DFT results

When a neutral V(O) center in wolframite-type scandium tantalate is calculated with r2SCAN, the total magnetic moment difference (cell with one vacancy minus perfect cell) is 0.00 μ_B.